{"compound": "Rb₂Zn₃PuF₁₂", "space_group": "R3̄m, no. 166", "method": "HSE06", "calculated bandgap energy [eV]": 3.36}
{"compound": "C15H14Cl2CuN6O2", "space_group": "P-1", "method": "HSE06", "calculated bandgap energy [eV]": 3.05}